Simulation summary

Calculations on Ga₁₂CdCs₄Sb₆P₄ (R3̄) with DFT (r2SCAN) yield a net magnetic moment of 0.00 μB per atom.
With optB86b-vdW, we obtain for Ta₂Se (P4/nmm) a net magnetic moment of 0.00 μB per atom.
With DFT (r2SCAN), we obtain for Tl₃VO₄ (thallium(I) orthovanadate) (Imm2) a net magnetic moment of 0.00 μB per atom.
With DFT (r2SCAN), we obtain for Be3Si2 (P-3) a net magnetic moment of 0.00 μB per atom.
Calculations on Ti6Ge2N9 (P-3m1) with DFT (r2SCAN) yield a net magnetic moment of 0.00 μB per atom.
Calculations on MoK₃O₄ (P2₁/m) with r2SCAN+U (remark: the magnetic order is undecided) yield a net magnetic moment of 0.12 μB per atom.
Calculations on CaSi2C2 (R-3m) with hybrid DFT (HSE06) yield a net magnetic moment of 0.00 μB per atom.
With DFT (r2SCAN), we obtain for TiHfGe₄ (F222) a net magnetic moment of 0.00 μB per atom.
With r2SCAN+rVV10, we obtain for ZnGeTe₂ (P3m1) a net magnetic moment of 0.00 μB per atom.
With DFT (r2SCAN), we obtain for MoInScO₆ (Pbcn) a net magnetic moment of 0.00 μB per atom.
Calculations on AlNi₄Mg₂LiO₈ (I4/mmm) with r2SCAN+U yield a net magnetic moment of 0.00 μB per atom.
With DFT (r2SCAN), we obtain for sinoite (disilicon dinitride oxide) a net magnetic moment of 0.00 μB per atom.
Calculations on orthorhombic germanium monoselenide with optB86b-vdW yield a net magnetic moment of 0.00 μB per atom.
Calculations on NbRaO₃ (Pm3̄m) with hybrid DFT (HSE06) yield a net magnetic moment of 0.05 μB per atom.
With rev-vdW-DF2, we obtain for Bi₂YTe₄ (R3̄m) a net magnetic moment of 0.00 μB per atom.
Calculations on W9C4 (R32) with DFT (r2SCAN) yield a net magnetic moment of 0.00 μB per atom.